First-principles data

FeB-type ZrSi, r2SCAN-relaxed structure, b < c < a by PBEsol → resistivity–mean free path product for transport along a, constant-λ approximation 28.9 ×10⁻¹⁶ Ω m², resistivity–mean free path product for transport along b, constant-λ approximation 30.4 ×10⁻¹⁶ Ω m², ρλ along the c axis at constant λ 29.7 ×10⁻¹⁶ Ω m², resistivity scaling figure of merit ρλ (constant-λ approximation, from orientation-averaged σ) 29.7 ×10⁻¹⁶ Ω m²
gaseous Ni(CO)3(PF3)⁺, doublet, cation of: tricarbonyl(trifluorophosphine)nickel by ωB97X-D3(BJ) → zero-point energy 0.912 eV
half-OH, half-H terminated Si(100)-(2×1) surface (one of each per dimer, every OH on the same side of the row), etch step (*Si)2(*SiH)Si(OH) + H2O(g) + H2O(g) → (*Si)(*SiH)Si(OH)2 + *SiH + H2O(g) (H2O breaking the Si-Si back bond, with a second H2O as the proton's relay), periodic surface cell, 1.18 nm² in area by transition-state theory on ωB97M-V//r²SCAN+rVV10 (remark: r2SCAN+rVV10 missed its lab check on barriers; a higher saddle may lie on the way) → lg(k/s⁻¹) at 25 °C, reactant already adsorbed -16.4, lg(k/s⁻¹) at 250 °C, reactant already adsorbed -4.4, lg(k/s⁻¹) at 600 °C, reactant already adsorbed 2.1
the gas-phase dissociation AlH2(NEt2)⁺ → AlH(NEt2) + H⁺ by ωB97M-V//ωB97X-D3(BJ) (remark: not checked against measurements) → energy change on dissociation at 0 K 9.27 eV
Ge(100) slab with HCl uptake of 3.1 molecules per square nanometre, built from the bare p(2×2) surface with buckled dimers, periodic surface cell, 1.28 nm² in area by r²SCAN+rVV10 → no. of broken back bonds (whole cell) 0.0
an isolated pair of neutral Al and Tc atoms, lowest electronic state found, spin-unrestricted by scalar-relativistic r²SCAN → Nα − Nβ at R = 0.2 Å 2, Nα − Nβ at R = 0.25 Å 2, Nα − Nβ at R = 0.3 Å 2, Nα − Nβ at R = 0.35 Å 2, Nα − Nβ at R = 0.4 Å 0.00, Nα − Nβ at R = 0.45 Å 0.00
Na2AuSn3 [P63/mmc], r2SCAN structure by r2SCAN → average Fermi velocity 5.54 ×10⁵ m/s
bare TiN(100), hexamethyldisilazane adsorbed, 1.16 nm² cell by transition-state theory on r²SCAN+rVV10 (remark: not checked against measurements) → Arrhenius Ea for molecular desorption at 250 °C 0.91 eV, log10 of the desorption prefactor of the molecularly adsorbed species in s⁻¹ at 250 °C 18.7, log10 of the molecular desorption rate constant in s⁻¹ at 150 °C 7.8, log10 of the molecular desorption rate constant in s⁻¹ at 250 °C 9.9, log10 of the molecular desorption rate constant in s⁻¹ at 350 °C 11.3, log10 of the molecular desorption rate constant in s⁻¹ at 450 °C 12.3